[LAK + Boltzmann transport with a constant mean free path] Ir3Y2Ge5 in Ibam, orthorhombic, r2SCAN structure, axes c < a < b (remark: the same calculation in r2SCAN missed its lab check): 1/(e·abs(mean RH)) at 295 K = 1.81 ×10²² cm⁻³, Hall mobility at 295 K divided by the mean free path in nm = 1.13 cm²/Vs
[LAK + Boltzmann transport with a constant mean free path] Mo6AgSe8 Chevrel phase, r2SCAN structure (remark: the same calculation in r2SCAN missed its lab check): 1/(e·abs(mean RH)) at 295 K = 2.66 ×10²² cm⁻³, Hall mobility at 295 K divided by the mean free path in nm = 0.587 cm²/Vs
[PBEsol + Boltzmann transport with a constant mean free path] PdHf2Sb3 in P-4m2, tetragonal, r2SCAN structure (remark: the same calculation in r2SCAN missed its lab check; so anisotropic that a polycrystal's value can lie far from the mean): 1/(e·abs(mean RH)) at 295 K = 1.20 ×10²² cm⁻³, Hall mobility at 295 K divided by the mean free path in nm = 2.68 cm²/Vs
[PBEsol + Boltzmann transport with a constant mean free path] PdTiGe in P-62m, hexagonal, r2SCAN structure (remark: the same calculation in r2SCAN missed its lab check; the mean Hall coefficient's sign depends on the scattering that is assumed): 1/(e·abs(mean RH)) at 295 K = 5.17 ×10²² cm⁻³, Hall mobility at 295 K divided by the mean free path in nm = 0.255 cm²/Vs
[r2SCAN with spin–orbit coupling + Boltzmann transport with a constant mean free path] half-Heusler MgPtSb in F-43m, r2SCAN structure (remark: the same calculation in r2SCAN missed its lab check): 1/(e·abs(mean RH)) at 295 K = 2.35 ×10²² cm⁻³, Hall mobility at 295 K divided by the mean free path in nm = 2.13 cm²/Vs
[PBEsol + Boltzmann transport with a constant mean free path] Pd2BaP2 in P4/mmm, tetragonal, r2SCAN structure (remark: the same calculation in r2SCAN missed its lab check; so anisotropic that a polycrystal's value can lie far from the mean): 1/(e·abs(mean RH)) at 295 K = 4.12 ×10²² cm⁻³, Hall mobility at 295 K divided by the mean free path in nm = 0.692 cm²/Vs
[r2SCAN + Boltzmann transport with a constant mean free path] PdAl in P213, r2SCAN structure (remark: this method missed its lab check): 1/(e·abs(mean RH)) at 295 K = 0.872 ×10²² cm⁻³, Hall mobility at 295 K divided by the mean free path in nm = 3.90 cm²/Vs
[HSE06 + Boltzmann transport with a constant mean free path] HfCuSi in Pnma, r2SCAN structure, axes b < a < c (remark: the same calculation in r2SCAN missed its lab check): 1/(e·abs(mean RH)) at 295 K = 2.24 ×10²² cm⁻³, Hall mobility at 295 K divided by the mean free path in nm = 1.47 cm²/Vs